First-principles data

orthorhombic Ga8 Pd3 Tb3(010) surface [Cmcm, #63], terminated at a different atomic plane; r²SCAN; surface formation energy: 1.25 J/m²
monoclinic Co1 Pr1 Sn2(001) surface [P21/m, #11]; r²SCAN; surface formation energy: 1.07 J/m²
orthorhombic Cd1 H4 K2 [Pnma, #62]; G0W0 with the Bethe-Salpeter equation (from r²SCAN); theoretical G0W0+BSE optical gap: 5.52 eV; energy of the lowest-lying direct excitonic state at the G₀W₀+BSE level: 5.55 eV; theoretical exciton binding energy Eb accounted for in the optical band gap: 0.83 eV
tetragonal Pt4 Ta1 [I4/m, #87]; r²SCAN; bulk modulus: 276 GPa
trigonal K1 O6 Pa1 Y2 [P-3m1, #164]; r²SCAN+rVV10; cell volume per atom: 14.4 Å3/atom
monoclinic Cl3 Ga1 Ni12 Te20 [C2/m, #12]; r²SCAN+rVV10; heat of formation: -0.34 eV atom⁻¹
rock salt barium monoxide [Fm-3m, #225]; r²SCAN; volumetric mass density: 5.98 g/cm3; energy relative to the most stable decomposition products: -511 meV per atom; cohesive energy of the solid: 5.20 eV atom⁻¹ [experiment: density 5.992 g/cm³ (rock salt, 298 K, X-ray density), cohesive energy 235 kcal/mol, or 5.1 eV per atom (six-coordinate structure)]
cubic Hf3 N1 Os2 Ta1 [Fd-3m, #227]; r²SCAN; magnetic moment: 0.00 μB per atom
Te2Se [P-3m1]; r²SCAN+rVV10; cell volume per atom: 28.3 Å3/atom
orthorhombic Ca1 Ga2 Pt1 [Cmcm, #63]; r²SCAN; volumetric mass density: 8.15 g/cm3; energy relative to the most stable decomposition products: -9 meV per atom; cohesive energy of the solid: 4.21 eV atom⁻¹; D(EF): 0.41 per eV per atom
monoclinic ordered Sr1.5Ca1.5Pb4S7 [Pm, #6]; r²SCAN+rVV10; theoretical electronic band gap: 2.11 eV
tetragonal Co2 Mn1 Sb2 Ta1 [P-4m2, #115]; r²SCAN; cell volume per atom: 17.1 Å3/atom
Bi7Ir(PO4)8 [P1]; r²SCAN+rVV10; heat of formation: -2.05 eV atom⁻¹
monoclinic Ag1 P3 Si2 [Cc, #9]; r²SCAN; cell volume per atom: 19.4 Å3/atom
tetragonal ordered In0.5Al0.5SiSe3 [I4/mcm, #140]; r²SCAN+rVV10; volumetric mass density: 3.91 g/cm3; energy relative to the most stable decomposition products: 64 meV per atom; cohesive energy of the solid: 3.82 eV atom⁻¹
orthorhombic La2 Ni2 Se1(010) surface [Cmmm, #65]; r²SCAN; adsorption energy of intact N2 (r²SCAN): -0.91 eV